Simulation summary

crystal	space group	case	measured	method	remark	result
SnGeO2	P4/nmm	neutral O vacancy (next to 4 Sn), 32-atom cell, from the pure elements	-	SevenNet-0 (machine-learned potential)	doubtful: it includes the strain energy of another functional's geometry	formation energy 3.02 eV
CdZn3S3O	Amm2, no. 38	-	-	PBEsol	-	mean distance from S to its 4 nearest neighbours 2.371 Å
ordered Ge0.25Si0.75O2	Cmmm, no. 65	B_Si (site 2 of 2), sublattice concentration 1/6	-	PET-OMat-S (machine-learned potential)	-	substitution energy 5.44 eV
ordered Ga0.5Al0.5Sb	R3m, no. 160	(11-20) face, 13.0 Å thick	-	PET-OMAD-S+D3(BJ) (machine-learned potential)	-	surface energy 0.82 J/m²
Sc4InN5	Immm	(010) surface, 6.8 Å film	-	HSE06	-	electron affinity 2.52 eV
iron	Fm-3m, no. 225	(111) face, 11.8 Å thick	Fe (bcc, Im-3m): mean surface energy 2.1 J/m²	LDA	doubtful	surface energy 3.57 J/m²
CaGa2As2	R-3m, no. 166	-	-	PET-OMat-S (machine-learned potential)	-	volume 23.7 Å³ per atom
H5P3O10	P-1, no. 2	-	-	MACE-MPA-0+D3(BJ) (machine-learned potential)	-	volume 9.5 Å³ per atom
Cd2Mn3Te5	R3m, no. 160	-	-	PET-OMat-S (machine-learned potential)	not the ground state	lowest optical phonon at the zone centre (negative if imaginary) 20.17 cm⁻¹
AgGaNBr	R3m, no. 160	-	-	PBE+D3	-	volume 17.7 Å³ per atom
Sn2SiGeO8	P1, no. 1	-	-	HSE06@PBE	-	computed band gap 4.29 eV
Hf2Ti7	Amm2, no. 38	-	-	PET-OMat-S (machine-learned potential)	-	formation energy 0.04 eV per atom